DFT results

Pd₂AgAuZn [Cmcm] was studied in hybrid DFT (HSE06), where its atomic volume equals 15.7 Å^3/atom.
VAu [P2₁/m] was studied in MACE-MPA-0 (machine-learned potential) (remark: doubtful), where its atomic volume equals 15.7 Å^3/atom.